1. TiMo5 (P-1): DFT-PBEsol volume 15.3 Å³/atom